Simulation summary

Crystal & System & Functional & Remark & Result \\
\hline
β-Si3N4 (0001) with surface densities of 6.0 nm⁻² for NH2 and 6.0 nm⁻² for NH & C atom (in C4H11NSi; bonded to H, N and C) of the adsorbed product of the step N-SiH2(NEt2)* + H → N-SiH2(NEtCHMe)* + H2 (earlier: SiH2(NEt2)2 binds at N-H and loses NEt2 as HNEt2), coverage 0.67 per nm² & r2SCAN+rVV10 & the product may have lower forms & bond length C-H 1.08 Å; bond length C-N 1.40 Å; bond length C-C 1.49 Å; height above the adsorbate-free surface's top heavy atom 3.1 Å \\
amorphous Al2O3 with 7.2×10¹⁴ OH/cm² & reaction [C6H5N]H* + HfCl4 → [C6H5N]HfCl3* + HCl at a full inhibitor layer of aniline (bound by aniline + OH* → C6H6N* + H2O; 4.5 per nm²), less one molecule per cell,, 1.11 nm² cell & HSE06-D3(BJ)//r2SCAN+rVV10 & not checked against measurements; one patch of a glass that a learned potential made; the slab has a lower form & transition-state energy (relative to the separated reactants) 0.07 eV; activation barrier (from the adsorbed state) 1.79 eV; reaction energy (from the separated reactants to the adsorbed products) -0.24 eV; reaction energy (from the separated reactants to the separated products) -0.64 eV \\
clean Si(001)-2×1 whose outermost atomic layer is Ge & neutral Ga atom on Si's site, 2.36 nm² cell & r2SCAN+rVV10 & this method missed its lab check; may include the trapping of the dopant's carrier & segregation energy from the ninth atomic layer to the second atomic layer (negative if favourable) -0.45 eV; segregation energy from the ninth atomic layer to the third atomic layer (between the dimer rows) (negative if favourable) -0.20 eV; segregation energy from the ninth atomic layer to the third atomic layer (under a dimer row) (negative if favourable) -0.46 eV; segregation energy from the ninth atomic layer to the fourth atomic layer (between the dimer rows) (negative if favourable) -0.15 eV; segregation energy from the ninth atomic layer to the fourth atomic layer (under a dimer row) (negative if favourable) -0.15 eV; segregation energy from the ninth atomic layer to the sixth atomic layer (negative if favourable) -0.04 eV \\
gas-phase reaction SiH2Br2 + NH3 → SiHBr2(NH2) + H2 & - & transition-state theory on PBE0-D3(BJ) & not checked against measurements; the barrier from the reactants' complex may be much higher & log10 of the rate per molecule in s⁻¹ under 100 Pa of the co-reactant (200 °C) -11.7; log10 of the rate per molecule in s⁻¹ under 100 Pa of the co-reactant (300 °C) -9.1; log10 of the rate per molecule in s⁻¹ under 100 Pa of the co-reactant (400 °C) -7.3 \\